Calculated properties

ZrNiCuSi2 (I-4m2) by OFR2 -> average DOS within approximately ±0.4 eV of the Fermi level 0.304 states/eV per atom
Pt2Ni3CuAl6 (Cm), Pt-site Co (Co_Pt) (next to 8 Al, 1 Cu, 4 Ni and 1 Pt), on 1 of 6 sublattice sites by HSE06 hybrid DFT (remark: doubtful: it includes the strain energy of another functional's geometry) -> substitution energy E_sub 1.76 eV
Cu7Zn (Fm-3m), neutral Cu vacancy defect (Vac_Cu) (next to 10 Cu and 2 Zn), 32-atom supercell, Cu-rich conditions by vdW-DF (remark: doubtful: it includes the strain energy of another functional's geometry) -> defect formation enthalpy ΔH_f 0.60 eV
hexagonal perovskite Ba5Nb4O15 by DFT (PBEsol) -> E_form -3.02 eV atom⁻¹